DFT-r2SCAN predicts that B on Ga's site next to Mg on Ga's site in wurtzite GaN (space group P63mc) (charge 0, C1 symmetry) has an interatomic distance d_B–N from the defect B, averaged over 2 adjacent N atoms of 1.510 angstrom and a total spin magnetic moment of 1 Bohr magnetons.